formula; symmetry; method; absorption of a small sphere in water (400 to 700 nm) [μm²/μm³]; absorption of a small sphere in water (700 to 1350 nm) [μm²/μm³]
Ca3Ir; Pnma; r²SCAN; 25; 7.5